First-principles data

Formula, System, Method, Remark, Change in s-orbital occupation in the atomic sphere relative to the same atom in the defect-free structure
"indium gallium oxide (amorphous, 3 In per 1 Ga)", "Ga atom (with a share of the trapped electrons; neighbours O at 1.85, 1.87 and 1.97 Å; nearest metal Ga at 2.97 Å; 1.62 Å from the defect) at an O vacancy (charge 0; the missing O was bonded to 2 In and 1 Ga; nearest metals Ga at 1.6 Å, In at 2.0 Å, In at 2.2 Å, Ga at 3.0 Å and In at 3.5 Å)", r2SCAN meta-GGA, a learned potential made the glass, 0.08
"indium gallium oxide (amorphous, 1 In per 5 Ga)", "Ga atom (with a share of the trapped electrons; neighbours O at 1.85, 1.98, 2.03 and 2.05 Å; nearest metal Ga at 2.55 Å; 2.21 Å from the defect) at an O vacancy holding one H (charge -1; as H on metal; the missing O was bonded to 3 Ga; nearest metals Ga at 2.1 Å, Ga at 2.2 Å, Ga at 2.3 Å, Ga at 3.1 Å and Ga at 3.7 Å)", r2SCAN meta-GGA, "a learned potential made the glass; metals trap two of the electrons, and in HSE06 such forms are almost never as stable as charge +1; includes a lasting rearrangement of the glass", 0.08
amorphous phase of InGaZnO₄ (270 K/ps quench), "In atom (with a share of the trapped electrons; neighbours O at 2.11, 2.20 and 2.20 Å; nearest metal Zn at 2.87 Å; 3.75 Å from the defect) at an O vacancy holding one H (charge -1; as H on metal; the missing O was bonded to 1 In and 2 Ga; nearest metals Ga at 1.7 Å, Ga at 1.8 Å, In at 2.5 Å, Ga at 3.4 Å and Zn at 3.4 Å)", r2SCAN meta-GGA, "a learned potential made the glass; metals trap two of the electrons, and in HSE06 such forms are almost never as stable as charge +1; includes a lasting rearrangement of the glass", 0.18
"amorphous multicomponent oxide with In, Ga and Zn cations in a mole ratio of 1:3:2", "In atom (with a share of the trapped electrons; neighbours O at 2.12, 2.15, 2.20 and 2.25 Å; nearest metal Ga at 2.64 Å; 2.21 Å from the defect) at an O vacancy (charge 0; the missing O was bonded to 3 In and 1 Ga; nearest metals Ga at 1.7 Å, In at 2.2 Å, In at 2.5 Å, In at 2.6 Å and Zn at 3.1 Å)", r2SCAN meta-GGA, a learned potential made the glass, 0.09